Calculated properties

KPb2 (space group P63/mmc) / r²SCAN / incompressibility: 26 GPa
monoclinic Pb2Br3F (space group C2/m, monoclinic) / HSE06 / calculated VBM–CBM gap: 3.34 eV
Cu2ZnF6 (space group Pnnm) / r²SCAN shifted to the HSE06 gap / static refractive index n(0): 1.54 / optical dielectric constant: 2.37 / refractive index at a wavelength of 589 nm: 1.56 / optical birefringence (λ → ∞): 0.046 / birefringence Δn at 589 nm: 0.047 / ν_d: 41
monoclinic Y2Ga3Si2 (space group C2/m, monoclinic) / r²SCAN / spectral width of the hyperbolic regime: 0.00 eV / average interband ε₂ between 800 and 2500 nm: 42
orthorhombic La3Cr2CmV2O12 (space group Pmm2, orthorhombic) / r²SCAN+U / O 2p PDOS per atom integrated over occupied states: 4.9 / mean energy of the filled oxygen 2p states measured from the valence band edge: -4.42 eV
SrRhCu3 (space group Cmcm) / r²SCAN / magnetization M: 0.00 Bohr magnetons per atom
CuNi2SeS2 (space group Cmc21) / r²SCAN / largest sphere-integrated spin magnetisation: 0.96 Bohr magnetons / average spin splitting within 1 eV below the valence band maximum: 0.020 eV / average spin splitting within 1 eV above the conduction band minimum: 0.013 eV / energy by which the best altermagnetic configuration is favored over the best non-altermagnetic one: 1.0 meV per magnetic atom
tetragonal Sc2Ti2Ge2N (space group I4/mmm, tetragonal) / r²SCAN / worst-axis ρ_0λ: 21.3 ×10⁻¹⁶ Ω m²
monoclinic Li2Ca2US6 (space group C2/m, monoclinic) / r²SCAN / splitting of the top two valence bands: 0.33 eV
KNaZnS2 (space group C2/c) / r²SCAN+rVV10 / splitting of the top two valence bands: 0.02 eV
orthorhombic ordered LaGa1.5Al0.5 (space group Fmmm, orthorhombic) / r²SCAN / mean Bader basin volume V_Bader of La: 24.5 Å^3 / mean Bader basin volume V_Bader of Ga: 26.6 Å^3 / mean Bader basin volume V_Bader of Al: 17.0 Å^3
trigonal CdRu2O6 (space group P-31m, trigonal) / r²SCAN / magnetization M: 0.00 Bohr magnetons per atom